Task: estimate the MACE-MPA-0 (machine-learned potential) result for a Ni₄InSb(110) slab [Cmcm] (slab thickness = 10.9 Å).
Answer: surface energy 1.37 J/m2

Q: What does PET-OMAD-S (machine-learned potential) give for a Ca₂PdH₄(100) slab [I4/mmm] (slab thickness = 8.8 Å)?
A: The surface energy is 0.97 J/m2.

Q: What does LDA give for a WRhPt(100) slab [I4mm] (slab thickness = 6.9 Å) (remark: doubtful: it includes the strain energy of another functional's geometry)?
A: The surface energy is 3.46 J/m2.

Q: What does MACE-MPA-0+D3(BJ) (machine-learned potential) give for the (100) surface of KNaEuNbO5 [P4/nmm] (8.5 Å film)?
A: The surface energy is 1.04 J/m2.

Q: What does WC give for a Zr₂N(101) slab [I4₁/amd] (slab thickness = 8.1 Å) (remark: doubtful: it includes the strain energy of another functional's geometry)?
A: The surface energy is 2.29 J/m2.

Task: estimate the HISS result for a strontium trisulfide(100) slab [Aea2] (slab thickness = 10.1 Å) (remark: doubtful: it includes the strain energy of another functional's geometry).
Answer: surface energy 0.30 J/m2

Q: What does HSE06 give for a Pt₅In(010) slab [C2/m] (slab thickness = 8.5 Å) (remark: doubtful: it includes the strain energy of another functional's geometry)?
A: The surface energy is 1.98 J/m2.

Task: estimate the PBEsol result for a ScIrSn(101̄0) slab [P6̄2m] (slab thickness = 13.0 Å).
Answer: surface energy 1.67 J/m2

Task: estimate the r2SCAN+rVV10 result for the (101) surface of Cd2GeSe4 [I-42m] (10.5 Å film) (remark: doubtful: it includes the strain energy of another functional's geometry).
Answer: surface energy 0.37 J/m2

Task: estimate the r2SCAN result for the (11-20) surface of Ru3Rh3Co [R3m] (4.0 Å film) (remark: doubtful).
Answer: surface energy 2.65 J/m2

Task: estimate the AM05 result for a Sc₂RuIn(110) slab [P4/mmm] (slab thickness = 9.2 Å) (remark: doubtful: it includes the strain energy of another functional's geometry).
Answer: surface energy 1.68 J/m2

Q: What does PET-MAD-S 1.6 (machine-learned potential) give for a PtCu₈(001) slab [I4/mmm] (slab thickness = 3.6 Å)?
A: The surface energy is 1.81 J/m2.

Task: estimate the r2SCAN result for a MnFeSi₂(100) slab [P2₁] (slab thickness = 13.3 Å) (remark: doubtful: it includes the strain energy of another functional's geometry).
Answer: surface energy 1.86 J/m2

Task: estimate the HSE06 result for the (010) surface of Ni2GaS3 [Cc] (5.4 Å film) (remark: doubtful: it includes the strain energy of another functional's geometry).
Answer: surface energy 0.54 J/m2

Q: What does r2SCAN give for a MgZr₂In(100) slab [I4/mmm] (slab thickness = 8.7 Å)?
A: The surface energy is 1.45 J/m2.

Task: estimate the LDA result for a Ba₅Bi₂O₂(001) slab [C2/m] (slab thickness = 15.5 Å).
Answer: surface energy 0.64 J/m2

Q: What does optB86b-vdW give for the (110) surface of BeCdO2 [I-42d] (4.9 Å film) (remark: doubtful: it includes the strain energy of another functional's geometry)?
A: The surface energy is 1.17 J/m2.

Q: What does HSE06 give for the (110) surface of Sr2V2O7 [C2/m] (17.6 Å film)?
A: The surface energy is 0.50 J/m2.

Q: What does HISS give for a MoInO₄(010) slab [Cmmm] (slab thickness = 13.6 Å) (remark: doubtful: it includes the strain energy of another functional's geometry)?
A: The surface energy is 1.09 J/m2.

Task: estimate the PET-OMat-S (machine-learned potential) result for a MoRuAl(110) slab [I4mm] (slab thickness = 10.4 Å).
Answer: surface energy 2.44 J/m2

Task: estimate the HSE06 result for a Mg₃RuPd₂Sn₃(101̄0) slab [P6̄2m] (slab thickness = 13.1 Å) (remark: doubtful: it includes the strain energy of another functional's geometry).
Answer: surface energy 1.07 J/m2

Q: What does r2SCAN give for a Sc₂CuSe(001) slab [Cmcm] (slab thickness = 11.6 Å)?
A: The surface energy is 1.24 J/m2.

Q: What does LDA give for an Ag₂ZnF₅(010) slab [Cmcm] (slab thickness = 10.8 Å)?
A: The surface energy is 0.30 J/m2.

Q: What does HSE06 give for the (110) surface of CaY2Ru [P4/mmm] (7.2 Å film) (remark: doubtful: it includes the strain energy of another functional's geometry)?
A: The surface energy is 1.01 J/m2.

Task: estimate the mBEEF result for the (11-20) surface of Ni3GeSi [P-6m2] (11.4 Å film) (remark: doubtful: it includes the strain energy of another functional's geometry).
Answer: surface energy 1.67 J/m2

Task: estimate the r2SCAN result for a LaPd₄Sn₂(101) slab [I4/mcm] (slab thickness = 11.7 Å).
Answer: surface energy 1.20 J/m2

Task: estimate the r2SCAN result for a cesium diiodobromide(001) slab [Pnma] (slab thickness = 4.8 Å).
Answer: surface energy 0.10 J/m2

Task: estimate the r2SCAN+rVV10 result for a Ti₄CoAl₃(010) slab [Cm] (slab thickness = 6.0 Å) (remark: doubtful: it includes the strain energy of another functional's geometry).
Answer: surface energy 2.07 J/m2

Q: What does HSE06 give for a Pd₃Cu₂(101) slab [P4/mmm] (slab thickness = 10.8 Å) (remark: doubtful: it includes the strain energy of another functional's geometry)?
A: The surface energy is 1.53 J/m2.

Q: What does LDA give for an In₃AsS₃(010) slab [Cm] (slab thickness = 6.1 Å) (remark: doubtful: it includes the strain energy of another functional's geometry)?
A: The surface energy is 0.55 J/m2.

Q: What does r2SCAN give for a BaCaCdPAs(110) slab [Cmc2₁] (slab thickness = 12.7 Å)?
A: The surface energy is 0.91 J/m2.

Q: What does MACE-MPA-0 (machine-learned potential) give for the (100) surface of PtZn3 [I4/mmm] (9.3 Å film)?
A: The surface energy is 1.19 J/m2.